Calculated properties

We ran r²SCAN on CuAu-ordered Ga0.5Al0.5N (at 5 GPa) and found that its lattice parameter a is 3.117 Å, its c-axis length is 4.389 Å, its mass density is 4.858 g/cm³, its mean NN distance is 1.891 Å, its minimum first-shell distance around N is 1.877 Å and its maximum first-shell N–neighbour separation r_max is 1.936 Å. When TiTa3Nb2C6 [P3m1, No. 156] is calculated with HSE06 (remark: doubtful: it includes the strain energy of another functional's geometry), the E_form is -0.79 eV/atom. We ran LDA on InGa2P3 [P63mc] and found that its average volume per atom is 21.5 Å³ per atom. When ZnHg4Se2Te3 [I-4m2] is calculated with r²SCAN, the average volume per atom is 31.7 Å³ per atom.